Computed values

| Compound | System | Theory | Remark | Result |
|---|---|---|---|---|
| bare (110)-oriented tungsten surface | ordered monolayer of the phosphonic acid C12H11O3P (R-PO(OH)2 → RPO3H* + ½ H2, R = biphenyl-4-yl) | rev-vdW-DF2 | this kind of calculation missed its lab check | molecular areal density of lowest energy per molecule (candidates 3.54, 4.04 and 4.72) 4.72 molecules/nm² |
| bare (111)-oriented rhodium surface | ordered monolayer of the thiol C18H38S (R-SH → RS* + ½ H2, R = octadecyl) | r2SCAN+rVV10 on rev-vdW-DF2 geometries | this kind of calculation missed its lab check | molecular areal density of lowest energy per molecule (candidates 4.02, 4.6 and 5.36) 4.02 molecules/nm² |
| bare (111)-oriented copper surface | ordered monolayer of C6H6O (R-OH → RO* + ½ H2, R = phenyl) | BEEF-vdW on rev-vdW-DF2 geometries | this kind of calculation missed its lab check | molecular areal density of lowest energy per molecule (candidates 3.64, 4.55 and 5.21) 4.55 molecules/nm² |
| clean alpha-Al2O3 (0001) | ordered monolayer of the phosphonic acid C6H6F9O3P (R-PO(OH)2 → RPO3H* + H*, R = 1H,1H,2H,2H-perfluorohexyl, H* on a surface anion) | r2SCAN+rVV10 on rev-vdW-DF2 geometries | this kind of calculation missed its lab check; at one density or more, protons moved, so the layer isn't quite the equation's product; at one density or more, includes a rearrangement of the surface | molecular areal density of lowest energy per molecule (candidates 2.04, 2.56 and 3.41) 2.56 molecules/nm² |
| bare (001)-oriented monoclinic HfO2 surface | ordered monolayer of the phosphonic acid C6H7O3P (R-PO(OH)2 → RPO3H* + H*, R = phenyl, H* on a surface anion) | r2SCAN+rVV10 on rev-vdW-DF2 geometries | this kind of calculation missed its lab check; at one density or more, includes a rearrangement of the surface; at one density or more, protons moved, so the layer isn't quite the equation's product | preferred areal density based on per-molecule energy (2.53 versus 3.79) 2.53 molecules/nm² |
| bare (110)-oriented molybdenum surface | ordered monolayer of the thiol C12H10S (R-SH → RS* + ½ H2, R = biphenyl-4-yl) | rev-vdW-DF2 | this kind of calculation missed its lab check | molecular areal density of lowest energy per molecule (candidates 3.58, 4.09 and 4.77) 3.58 molecules/nm² |
| hydroxylated (0001) surface of α-quartz SiO2 (geminal silanols, 9.7 OH/nm²) | ordered monolayer of the silanetriol C12H25F3O3Si (O-H* + R-Si(OH)3 → O-Si(OH)2R* + H2O, R = 12,12,12-trifluorododecyl) | BEEF-vdW on rev-vdW-DF2 geometries | this kind of calculation missed its lab check; the silanes aren't cross-linked; at one density or more, includes a rearrangement of the surface | preferred areal density based on per-molecule energy (3.25 versus 4.87) 3.25 molecules/nm² |
| bare monoclinic WO3(001) | ordered monolayer of the alcohol C4H10O (R-OH → RO* + H*, R = butyl, H* on a surface anion) | optB88-vdW on rev-vdW-DF2 geometries | this kind of calculation missed its lab check; at one density or more, protons moved, so the layer isn't quite the equation's product | preferred areal density based on per-molecule energy (1.84 versus 3.69) 3.69 molecules/nm² |
| bare Ru(0001) | ordered monolayer of the carboxylic acid C9H18O2 (R-COOH → RCOO* + ½ H2, R = octyl) | optB88-vdW on rev-vdW-DF2 geometries | this kind of calculation missed its lab check | molecular areal density of lowest energy per molecule (candidates 3.97, 4.54 and 5.29) 4.54 molecules/nm² |
| bare (110)-oriented tantalum surface | ordered monolayer of the phosphonic acid C6H7O3P (R-PO(OH)2 → RPO3H* + ½ H2, R = phenyl) | optB88-vdW on rev-vdW-DF2 geometries | this kind of calculation missed its lab check; at one density or more, a proton has passed between the heads, so the equation gives their average form | molecular areal density of lowest energy per molecule (candidates 3.72, 4.35 and 5.21) 4.35 molecules/nm² |
| clean Cu2O(111) surface | ordered monolayer of the thiol C2H6S (R-SH → RS* + H*, R = ethyl, H* on a surface anion) | BEEF-vdW on rev-vdW-DF2 geometries | this kind of calculation missed its lab check; a non-stoichiometric surface may be more stable; at one density or more, the molecules pull a cation off the surface, and may etch it; at one density or more, includes a rearrangement of the surface | preferred areal density based on per-molecule energy (3.23 versus 4.84) 4.84 molecules/nm² |
| clean TiN(100) surface | ordered monolayer of the carboxylic acid C13H10O2 (R-COOH → RCOO* + ½ H2, R = biphenyl-4-yl) | rev-vdW-DF2 | this kind of calculation missed its lab check | molecular areal density of lowest energy per molecule (candidates 3.2, 3.74 and 4.48) 4.48 molecules/nm² |
| H/Si(111) (1 ML, on-top sites) | ordered monolayer of the alkyne C10H18 (Si-H* + R-C≡CH → Si-CH=CHR*, R = octyl) | optB88-vdW on rev-vdW-DF2 geometries | this kind of calculation missed its lab check | molecular areal density of lowest energy per molecule (candidates 3.13, 3.91 and 5.21) 3.91 molecules/nm² |
| bare Co(0001) | ordered monolayer of the thiol C12H23F3S (R-SH → RS* + ½ H2, R = 12,12,12-trifluorododecyl) | r2SCAN+rVV10 on rev-vdW-DF2 geometries | this kind of calculation missed its lab check | molecular areal density of lowest energy per molecule (candidates 3.17, 3.81 and 4.76) 3.17 molecules/nm² |
| clean AlN(10-10) surface | ordered monolayer of the thiol C12H26S (R-SH → RS* + H*, R = dodecyl, H* on a surface anion) | BEEF-vdW on rev-vdW-DF2 geometries | this kind of calculation missed its lab check | molecular areal density of lowest energy per molecule (candidates 2.59, 3.24 and 4.32) 3.24 molecules/nm² |